DFT results

At the B3LYP level, Cs2KCr3Te6 [C2/m] (remark: doubtful: it includes the strain energy of another functional's geometry) shows a formation energy referenced to the R3̄m phases of CsCrTe₂ and KCrTe₂ of 8.574 meV/atom. According to B3LYP, CsK₂Cr₃Te₆ [C2/m] (remark: doubtful: it includes the strain energy of another functional's geometry) has a formation energy referenced to the R3̄m phases of CsCrTe₂ and KCrTe₂ of 9.633 meV/atom.